First-principles data

crystal & symmetry & system & theory & remark & result \\
\hline
Rb2FeI4 & P21 & - & HSE06 & - & computed energy of the lowest unoccupied state relative to the highest occupied state 3.331 eV; largest on-site spin moment 3.568 μB \\
BaCaNi$_{2}$Si$_{2}$ & #99 & Au$_{Ni}$ defect, site fraction 1/8 & r²SCAN+SOC & - & N(E) within ~0.4 eV of E$_{F}$ 0.645 states/eV per atom \\
NaH$_{3}$Co$_{2}$Mo$_{2}$O$_{10}$ & #12 & F$_{O}$ defect (next to 1 Mo), site fraction 1/20 & r²SCAN+rVV10 & - & net magnetic moment of the simulation cell (spin only) 11 μB; largest on-site spin moment 2.622 μB \\
Sr$_{2}$IrPt$_{3}$Ga$_{4}$ & #115 & Vac$_{Ga}$ (q = 0) defect (site 3 of 3), supercell size: 30 atoms & r²SCAN & - & mean radial displacement of the defect's first coordination shell (positive outward) -0.044 Å; largest displacement of a host atom 0.390 Å \\
Ga2AlP3 & Pm & neutral Al vacancy (site 1 of 2), 24-atom cell & r²SCAN & - & mean radial displacement of the defect's first coordination shell (positive outward) 0.002 Å; largest displacement of a host atom 0.067 Å \\
HBiSe2O6 & Cmc21 & sheet, 2 layers & HLE16 & - & computed direct gap E$_{g}$,dir 3.373 eV \\
HfTi$_{9}$Ge$_{6}$ & #149 & As$_{Ge}$ defect, site fraction 1/12 & r²SCAN & - & substitution energy -0.65 eV \\
GeSb$_{2}$Se$_{4}$ & #160 & free-standing 2D crystal, 1-layer-thick film & HSE03 & - & computed E$_{g}$ 0.31 eV \\
Hf$_{3}$ZrRh$_{2}$ & #123 & (1 1 0) facet, film thickness 6.9 Å & r²SCAN & - & nearest-neighbor distance averaged over all atoms 2.757 Å; separation of the film's two opposite outermost atomic planes 4.801 Å; minimum interatomic distance 2.650 Å \\
scheelite-type SrMoO4 & I41/a & Er substituting for Mo, 1 in 4 & r²SCAN & - & net magnetic moment of the simulation cell (spin only) 6 μB; largest on-site spin moment 3.121 μB \\
MgCdTe$_{2}$ & #8 & (0 1 0) facet, film thickness 4.6 Å & r²SCAN & - & E$_{vac}$ − E$_{VBM}$ 5.94 eV \\
VPt3S4Se4 & Pm & - & vdW-DF & doubtful: it includes the strain energy of another functional's geometry & E$_{form}$ -0.39 eV/atom \\
Hf$_{3}$CoGa$_{3}$ & #12 & (1 0 0) facet, film thickness 9.3 Å & r²SCAN & - & surface energy per unit area 2.02 J m-2 \\
CoCu2Al2 & I4mm & (110) surface, 6.3 Å film & HSE06 & doubtful & WF 4.61 eV \\
BaSi$_{2}$TeO$_{8}$ & #12 & - & r²SCAN+D3(BJ) & - & computed maximum bandgap in the neighbourhood of the Fermi energy 3.443 eV; computed energy of the lowest unoccupied state relative to the highest occupied state 3.443 eV \\
Ir2AuZn3 & P4/mmm & (110) surface, 8.7 Å film & r²SCAN & - & WF 5.01 eV \\
HfTiNbMn3 & I4/mmm & - & AM05 & - & computed E$_{g}$ 0.00 eV \\
Mg2Zn2STe3 & Pm & I substituting for S, 1 in 4 & GGA-PBEsol & doubtful & substitution energy 1.72 eV \\
Al$_{4}$NP$_{3}$ & #38 & Pb$_{Al}$ defect (next to 4 P), site fraction 1/24 & HSE06 & doubtful & substitution energy 2.97 eV \\
YRu$_{4}$Sn$_{6}$ & #121 & (0 0 1) facet, film thickness 4.9 Å & r²SCAN & - & nearest-neighbor distance averaged over all atoms 2.775 Å; separation of the film's two opposite outermost atomic planes 3.783 Å; minimum interatomic distance 2.703 Å \\
Pt5Au & P4/mmm & - & HSE06 & - & N(E) within ~0.2 eV of E$_{F}$ 0.996 states/eV per atom \\
ReCl$_{3}$ & #166 & S$_{Cl}$ defect (site 3 of 3), site fraction 1/18 & r²SCAN+rVV10 & - & unit-cell parameter a 10.24 Å; lattice parameter c 19.86 Å; average nearest-neighbor distance at the 2-coordinate dopant site 2.303 Å; atomic volume change ΔΩ/Ω$_{0}$ -1.304 % \\
Nb$_{2}$W$_{6}$Mo$_{3}$ & #12 & (1 1 0) facet, film thickness 13.2 Å & HSE06 & - & WF 4.38 eV \\
NaBiTi2O6 & R3 & - & r²SCAN & - & unit-cell parameter a 5.465 Å; lattice parameter c 13.62 Å \\